Task: estimate the RPBE//r²SCAN+rVV10 result for the etch reaction MgF2(s) + H(Me2amd)(g) → MgF(Me2amd)(g) + HF(g) (Me2amd = N,N'-dimethylacetamidinate) of bulk MgF2 (space group P42/mnm) (remark: only r2SCAN+rVV10 has a lab check's verdict).
Answer: energy change of the overall reaction per etched atom 3.09 eV

Q: What does r²SCAN+rVV10 give for the reaction Cr* + 3 F* + 3 Hacac(g) → Cr vacancy + Cr(acac)3(g) + 3 HF(g) at a top Cr atom (originally bonded to 5 F) on (01-12) CrF3 at the fivefold site (surface area of 1.27 nm² per cell) (remark: this method missed its lab check on which materials etch; includes a rearrangement of the surface)?
A: The energy change of the overall reaction per etched atom is 3.76 eV.

Task: estimate the ωB97M-V//r²SCAN+rVV10 result for the etch reaction NiF2(s) + PMe3(g) → NiF2(PMe3)(g) of crystalline NiF2 (space group P42/mnm) (remark: only r2SCAN+rVV10 has a lab check's verdict; a structure isn't fully relaxed; another spin state is close in energy).
Answer: energy change of the overall reaction per etched atom 2.26 eV

Task: estimate the rev-vdW-DF2//r²SCAN+rVV10 result for the reaction Hf* + 4 F* + 2 HNMe2(g) → HfF2(NMe2)2(g) + 2 HF(g) at the added Hf atom (originally bonded to 6 F) on HfF4(100) surface with one added formula unit of HfF4 (surface area of 1.52 nm² per cell) (remark: r2SCAN+rVV10 missed its lab check on which materials etch).
Answer: energy change of the overall reaction per etched atom 3.55 eV

Q: What does r²SCAN+rVV10 give for the reaction Ag* + Cl* + H(Me2amd)(g) → Ag vacancy + Ag(Me2amd)(g) + HCl(g) (Me2amd = N,N'-dimethylacetamidinate) at a top Ag atom (originally bonded to 4 Cl) on (100) AgCl (surface area of 1.81 nm² per cell) (remark: this method missed its lab check on which materials etch; the whole slab distorted, so it may not be the real surface)?
A: The energy change of the overall reaction per etched atom is 4.13 eV.

Q: What does ωB97M-V//r²SCAN+rVV10 give for the reaction Ga* + 3 F* + 2 Htfac(g) → Ga vacancy + GaF(tfac)2(g) + 2 HF(g) (tfac = trifluoroacetylacetonate) at a top Ga atom (originally bonded to 5 F) on (01-12) GaF3 at the fivefold site (surface area of 2.01 nm² per cell) (remark: r2SCAN+rVV10 missed its lab check on which materials etch)?
A: The energy change of the overall reaction per etched atom is 3.40 eV.

Task: estimate the rev-vdW-DF2//r²SCAN+rVV10 result for the etch reaction ScF3(s) + 2 CH3COOH(g) → ScF(CH3COO)2(g) + 2 HF(g) of crystalline ScF3 (space group Pm-3m) (remark: only r2SCAN+rVV10 has a lab check's verdict).
Answer: energy change of the overall reaction per etched atom 2.78 eV

Task: estimate the RPBE//r²SCAN+rVV10 result for the reaction Zr* + 4 F* + 2 CO(g) → Zr vacancy + ZrF4(CO)2(g) at a top Zr atom (originally bonded to 6 F) on amorphous ZrF4 (surface area of 1.39 nm² per cell) (remark: not checked against measurements; one site of one small amorphous model).
Answer: energy change of the overall reaction per etched atom 1.20 eV

Q: What does HSE06-D3(BJ)//r²SCAN+rVV10 give for the etch reaction CoF2(s) + 2 Hacac(g) → Co(acac)2(g) + 2 HF(g) of crystalline CoF2 (space group P42/mnm) (remark: only r2SCAN+rVV10 has a lab check's verdict; another spin state is close in energy)?
A: The energy change of the overall reaction per etched atom is 1.48 eV.

Task: estimate the rev-vdW-DF2//r²SCAN+rVV10 result for the reaction Cu* + Br* + HCl(g) → Cu vacancy + CuCl(g) + HBr(g) at a top Cu atom (originally bonded to 3 Br) on (110) CuBr (surface area of 1.78 nm² per cell) (remark: r2SCAN+rVV10 missed its lab check on which materials etch; the whole slab distorted, so it may not be the real surface).
Answer: energy change of the overall reaction per etched atom 2.71 eV

Q: What does RPBE//r²SCAN+rVV10 give for the etch reaction SnF4(s) + 3 HBr(g) → SnFBr3(g) + 3 HF(g) of crystalline SnF4 (space group I4/mmm) (remark: only r2SCAN+rVV10 has a lab check's verdict)?
A: The energy change of the overall reaction per etched atom is -1.31 eV.

Q: What does ωB97M-V//r²SCAN+rVV10 give for the reaction Al* + 3 F* + 3 SiBr4(g) → Al vacancy + AlBr3(g) + 3 SiFBr3(g) at a top Al atom (originally bonded to 5 F) on α-AlF3(11-20) (1.39 nm² cell) (remark: r2SCAN+rVV10 missed its lab check on which materials etch)?
A: The energy change of the overall reaction per etched atom is 3.11 eV.

Q: What does r²SCAN+rVV10 give for the etch reaction 1/2 Y2O3(s) + 3 HCl(g) + en(g) → YCl3(en)(g) + 1.5 H2O(g) (en = ethylenediamine) of crystalline Y2O3 (space group Ia-3)?
A: The energy change of the overall reaction per etched atom is -1.24 eV.

Task: estimate the RPBE//r²SCAN+rVV10 result for the reaction Ca* + 2 Hhfac(g) → Ca vacancy holding 2 H + Ca(hfac)2(g) at a top Ca atom (originally bonded to 5 O) on bare CaO(100) (1.37 nm² cell) (remark: r2SCAN+rVV10 missed its lab check on which materials etch).
Answer: energy change of the overall reaction per etched atom -1.29 eV

Q: What does r²SCAN+rVV10 give for the reaction Hf* + 4 F* + 2 HBr(g) → Hf vacancy + HfF2Br2(g) + 2 HF(g) at a top Hf atom (originally bonded to 6 F; already out on the surface, 6.3 Å from its lattice site) on fluorinated m-HfO2(-111) with 18.3 F/nm² (1.31 nm² cell of a rebuilt version of the surface) (remark: this method missed its lab check on which materials etch; the surface has many rebuilt forms, and lower ones may exist; the surface is metastable, as it has a lower form)?
A: The energy change of the overall reaction per etched atom is 2.96 eV.

Q: What does r²SCAN+rVV10 give for the reaction In* + 3 F* + Hdmae(g) → In vacancy + InF2(dmae)(g) + HF(g) (dmae = 2-dimethylaminoethoxide) at a top In atom (originally bonded to 3 O and 3 F) on fluorinated In2O3(111) surface of the bixbyite phase at a F coverage of 3.4 nm⁻² (surface area of 1.78 nm² per cell) (remark: this method missed its lab check on which materials etch)?
A: The energy change of the overall reaction per etched atom is 5.74 eV.

Q: What does r²SCAN+rVV10 give for the etch reaction CdF2(s) + C2H6(g) → CdF(C2H5)(g) + HF(g) of crystalline CdF2 (space group Fm-3m)?
A: The energy change of the overall reaction per etched atom is 3.85 eV.

Task: estimate the HSE06-D3(BJ)//r²SCAN+rVV10 result for the reaction Cu* + Cl* + N2H4(g) → Cu vacancy + CuCl(N2H4)(g) at a top Cu atom (originally bonded to 3 Cl) on (110) CuCl (surface area of 1.60 nm² per cell) (remark: not checked against measurements; the whole slab distorted, so it may not be the real surface).
Answer: energy change of the overall reaction per etched atom 1.18 eV

Task: estimate the r²SCAN+rVV10 result for the etch reaction MgCl2(s) + 2 Hdmae(g) → Mg(dmae)2(g) + 2 HCl(g) (dmae = 2-dimethylaminoethoxide) of bulk MgCl2 (space group R-3m).
Answer: energy change of the overall reaction per etched atom 2.96 eV

Task: estimate the r²SCAN+rVV10 result for the reaction Hf* + 4 F* + Si(CH3)3(OCH3)(g) → HfF3(OCH3)(g) + SiF(CH3)3(g) at the added Hf atom (originally bonded to 6 F) on HfF4(100) with one added HfF4 unit (1.52 nm² cell) (remark: this method missed its lab check on which materials etch).
Answer: energy change of the overall reaction per etched atom 1.93 eV

Q: What does r²SCAN+rVV10 give for the etch reaction LaCl3(s) + 2 PF3(g) → LaCl3(PF3)2(g) of crystalline LaCl3 (space group P63/m)?
A: The energy change of the overall reaction per etched atom is 2.61 eV.

Task: estimate the RPBE//r²SCAN+rVV10 result for the etch reaction 1/2 Ga2O3(s) + 3 Hdmae(g) → Ga(dmae)3(g) + 1.5 H2O(g) (dmae = 2-dimethylaminoethoxide) of crystalline Ga2O3 (space group C2/m) (remark: only r2SCAN+rVV10 has a lab check's verdict).
Answer: energy change of the overall reaction per etched atom 0.57 eV

Q: What does rev-vdW-DF2//r²SCAN+rVV10 give for the etch reaction MgO(s) + 2 HCl(g) + CH3CN(g) → MgCl2(CH3CN)(g) + H2O(g) of bulk MgO (space group Fm-3m) (remark: only r2SCAN+rVV10 has a lab check's verdict)?
A: The energy change of the overall reaction per etched atom is 0.27 eV.

Q: What does RPBE//r²SCAN+rVV10 give for the reaction Sn* + 4 F* + 2 NMe3(g) → Sn vacancy + SnF4(NMe3)2(g) at a top Sn atom (originally bonded to 5 O and 1 F) on fluorinated rutile SnO2(110) (9.3 F/nm²) (surface area of 1.29 nm² per cell) (remark: not checked against measurements; sensitive to the slab's thickness)?
A: The energy change of the overall reaction per etched atom is 1.17 eV.